AlB2-type VB2 in P6/mmm
functional: HSE06
electronic density of states near the Fermi level (within about 0.2 eV): 0.306 states/eV per atom
average Fermi velocity: 6.129 10⁵ m/s

ZrRhCuSi2 in I-4m2, (100) surface, 7.5 Å film
functional: r²SCAN
electronic density of states near the Fermi level (within about 0.2 eV): 0.653 states/eV per atom

V5Pd7 in C2/m, (100) facet, 8.1 Å film
functional: HSE06
remark: doubtful: the cells may be in different spin or electronic states, so their differences needn't come from the stated change
electronic density of states near the Fermi level (within about 0.2 eV): 0.708 states/eV per atom

Ti5WZn2 in I4/mmm, (100) facet, 11.3 Å film
functional: BEEF-vdW
electronic density of states near the Fermi level (within about 0.2 eV): 1.482 states/eV per atom

Ag3Cu, (0001) film, about 9 Å thick, with Mg for the outermost Ag
functional: TM
electronic density of states near the Fermi level (within about 0.2 eV): 0.330 states/eV per atom

Zr2ZnC, slab cut parallel to the (001) plane, about 9 Å thick (on the ordered crystal's own axes), with Cd for the outermost Zn
functional: r²SCAN
electronic density of states near the Fermi level (within about 0.2 eV): 0.482 states/eV per atom

WRu2Si, (110) film, about 8 Å thick (on the ordered crystal's own axes), with Co for the outermost Ru
functional: HSE06
electronic density of states near the Fermi level (within about 0.2 eV): 0.401 states/eV per atom

MnNi3 in I4/mmm, (100) facet, 7.0 Å film
functional: PBEsol
remark: not the ground state
electronic density of states near the Fermi level (within about 0.2 eV): 1.331 states/eV per atom
spin polarization near EF: -34.57 %
largest on-site spin moment: 3.611 μ_B

ZrCd3 in Pm-3m, (111) facet, 10.0 Å film
functional: LDA
remark: doubtful
electronic density of states near the Fermi level (within about 0.2 eV): 0.853 states/eV per atom

CV2, slab cut parallel to the (110) plane, about 7 Å thick, with Cr for the outermost V
functional: r²SCAN
remark: doubtful
electronic density of states near the Fermi level (within about 0.2 eV): 0.813 states/eV per atom
spin polarization near EF: 9.87 %
largest on-site spin moment: 2.392 μ_B

La3Pt3P2 in Cmcm, (001) facet, 7.7 Å film
functional: PBEsol
electronic density of states near the Fermi level (within about 0.2 eV): 0.657 states/eV per atom

Pt2AgZn2 in P4/mbm, (100) facet, 11.0 Å film
functional: rev-vdW-DF2
electronic density of states near the Fermi level (within about 0.2 eV): 0.257 states/eV per atom

La3IrAu in Cmcm, (100) facet, 8.3 Å film
functional: r²SCAN
electronic density of states near the Fermi level (within about 0.2 eV): 0.980 states/eV per atom

YRh2B2C in I4/mmm, (100) facet, 9.4 Å film
functional: r2SCAN+SOC
electronic density of states near the Fermi level (within about 0.2 eV): 0.276 states/eV per atom

Sr6GeN2 in C2/m, (010) facet, 7.9 Å film
functional: r2SCAN+D3(BJ)
electronic density of states near the Fermi level (within about 0.2 eV): 0.526 states/eV per atom

FePt2 in I4/mmm, (001) surface, 17.0 Å film
functional: LDA
electronic density of states near the Fermi level (within about 0.2 eV): 0.855 states/eV per atom
spin polarization near EF: -23.06 %
largest on-site spin moment: 2.978 μ_B

K2NbCl6 in P-3m1, (10-10) facet, 11.9 Å film
functional: HISS+SOC
electronic density of states near the Fermi level (within about 0.2 eV): 0.571 states/eV per atom

ScZrSnC in P6_3mc, (11-20) facet, 8.3 Å film
functional: r²SCAN
electronic density of states near the Fermi level (within about 0.2 eV): 0.532 states/eV per atom

CeRuSn in C2/m, (010) facet, 9.5 Å film
functional: r²SCAN
electronic density of states near the Fermi level (within about 0.2 eV): 0.973 states/eV per atom

ZrTiN in C2/m
functional: WC
electronic density of states near the Fermi level (within about 0.2 eV): 0.893 states/eV per atom

TiPtAuCu in I-4m2, (100) surface, 5.8 Å film
functional: HSE06
electronic density of states near the Fermi level (within about 0.2 eV): 0.608 states/eV per atom

ZrNbRuC in P-6m2
functional: r2SCAN+SOC
electronic density of states near the Fermi level (within about 0.2 eV): 0.583 states/eV per atom

MoCo3Ni4 in I4/mmm
functional: HISS
electronic density of states near the Fermi level (within about 0.2 eV): 0.317 states/eV per atom
spin polarization near EF: -38.89 %
largest on-site spin moment: 2.233 μ_B

YPd7Si2 in I4/mmm, (100) surface, 8.0 Å film
functional: PBEsol
electronic density of states near the Fermi level (within about 0.2 eV): 0.444 states/eV per atom

V4AgGaC2 in P-6m2, (11-20) facet, 7.2 Å film
functional: HSE12
electronic density of states near the Fermi level (within about 0.2 eV): 0.295 states/eV per atom

LaYGe3 in Cmcm, (001) facet, 8.0 Å film
functional: r²SCAN
remark: doubtful
electronic density of states near the Fermi level (within about 0.2 eV): 0.450 states/eV per atom

Hf4CN3 in P-3m1, (10-10) facet, 10.9 Å film
functional: r2SCAN+D3(BJ)-ATM
electronic density of states near the Fermi level (within about 0.2 eV): 0.280 states/eV per atom

L12 ZrAl3 in Pm-3m, (111) facet, 11.8 Å film
functional: LDA
electronic density of states near the Fermi level (within about 0.2 eV): 0.315 states/eV per atom

RhNi3Se8 in P-3m1, 2D sheet, 2 layers
functional: optB86b-vdW
electronic density of states near the Fermi level (within about 0.2 eV): 0.370 states/eV per atom

Sr3InAlSi2 in Imm2, (010) facet, 4.8 Å film
functional: HSE12s
electronic density of states near the Fermi level (within about 0.2 eV): 0.853 states/eV per atom

CrCoB in Fmmm
functional: r²SCAN
electronic density of states near the Fermi level (within about 0.2 eV): 0.627 states/eV per atom
spin polarization near EF: -25.71 %
largest on-site spin moment: 1.382 μ_B

Ta4NbIr5 in P4/mmm, (101) facet, 11.3 Å film
functional: HSE06
electronic density of states near the Fermi level (within about 0.2 eV): 0.529 states/eV per atom